Simulation summary

gaseous Al(NMe3), name: (trimethylamine)aluminium / ωB97M-V without VV10//ωB97X-D3(BJ) / μ_tot 4.93 D